Calculated properties

the study of adsorption in HSE06 (starting from r2SCAN's structures) predicts that Ti2NbGa(110) in Cmcm, No. 63 has an adsorption energy of O by HSE06 of -3.157 eV.